formula  symmetry  system  functional  result  lab value
SrGaSiH  P3m1, trigonal  -  PET-OMAD-S (machine-learned potential)  c<sub>44</sub> 41.45 GPa; VRH Poisson's ratio 0.202; longitudinal acoustic velocity (polycrystalline average) 4.921 km s⁻¹; polycrystalline transverse sound velocity 3.007 km s⁻¹; Debye temperature (elastic) 376.9 K  -
CaCd<sub>2</sub>Sb<sub>2</sub> (calcium cadmium antimonide)  P-3m1, trigonal  -  PET-OMAD-S (machine-learned potential)  c<sub>44</sub> 12.14 GPa; VRH Poisson's ratio 0.316; longitudinal acoustic velocity (polycrystalline average) 3.350 km s⁻¹; polycrystalline transverse sound velocity 1.738 km s⁻¹; Debye temperature (elastic) 191.2 K  -
WSi3C4  P3m1  -  PET-OMAD-S (machine-learned potential)  c<sub>44</sub> 76.89 GPa; VRH Poisson's ratio 0.284; longitudinal acoustic velocity (polycrystalline average) 7.835 km s⁻¹; polycrystalline transverse sound velocity 4.305 km s⁻¹; Debye temperature (elastic) 643.8 K  -
ZnSe (zinc monoselenide)  -  -  PBE  c<sub>44</sub> 37.07 GPa; VRH Poisson's ratio 0.294; longitudinal acoustic velocity (polycrystalline average) 4.280 km s⁻¹; polycrystalline transverse sound velocity 2.310 km s⁻¹; Debye temperature (elastic) 268.0 K  C44 = 40.6 GPa (298 K), Poisson's ratio = 0.28 (polycrystal, CVD), longitudinal speed of sound = 4.37 km/s, transverse speed of sound = 2.46 km/s, Debye temperature = 270 K (cubic, single crystal)
MgCdTe<sub>2</sub> (magnesium cadmium telluride)  P3m1, trigonal  -  PET-OMAD-S (machine-learned potential)  c<sub>44</sub> 10.48 GPa; VRH Poisson's ratio 0.355; longitudinal acoustic velocity (polycrystalline average) 3.343 km s⁻¹; polycrystalline transverse sound velocity 1.584 km s⁻¹; Debye temperature (elastic) 164.1 K  -
CdMgSSe  P3m1, trigonal  -  PET-OMAD-S (machine-learned potential)  c<sub>44</sub> 12.46 GPa; VRH Poisson's ratio 0.377; longitudinal acoustic velocity (polycrystalline average) 4.215 km s⁻¹; polycrystalline transverse sound velocity 1.873 km s⁻¹; Debye temperature (elastic) 214.2 K  -
AlB2-type TaB2  P6/mmm  -  PET-MAD-S 1.6 (machine-learned potential)  c<sub>44</sub> 252.3 GPa; VRH Poisson's ratio 0.184; longitudinal acoustic velocity (polycrystalline average) 6.487 km s⁻¹; polycrystalline transverse sound velocity 4.036 km s⁻¹; Debye temperature (elastic) 633.8 K  Debye temperature = 545 K
Au-Cu-Al compound AuCuAl  F-43m, cubic  -  LDA  c<sub>44</sub> 2.12 GPa; VRH Poisson's ratio 0.486  -
Al2NP  R3m  -  vdW-DF-C09  c<sub>44</sub> 49.44 GPa; VRH Poisson's ratio 0.287; theoretical Vickers hardness (H<sub>v</sub>, empirical model) 8.312 GPa; longitudinal acoustic velocity (polycrystalline average) 8.280 km s⁻¹; polycrystalline transverse sound velocity 4.527 km s⁻¹; Debye temperature (elastic) 605.5 K  -
LiBeP (lithium beryllium phosphide)  P4/nmm, tetragonal  -  PET-OMAD-S (machine-learned potential)  c<sub>44</sub> 42.98 GPa; VRH Poisson's ratio 0.191; longitudinal acoustic velocity (polycrystalline average) 7.661 km s⁻¹; polycrystalline transverse sound velocity 4.734 km s⁻¹; Debye temperature (elastic) 665.3 K  -
HfTiNbN<sub>3</sub> (hafnium titanium niobium nitride)  I4mm, tetragonal  -  MACE-MPA-0 (machine-learned potential)  c<sub>44</sub> 74.14 GPa; VRH Poisson's ratio 0.321; longitudinal acoustic velocity (polycrystalline average) 6.728 km s⁻¹; polycrystalline transverse sound velocity 3.458 km s⁻¹; Debye temperature (elastic) 520.2 K  -
L21 TiNi<sub>2</sub>Sn  -  at 4 GPa  PBEsol  c<sub>44</sub> 87.72 GPa; VRH Poisson's ratio 0.388  -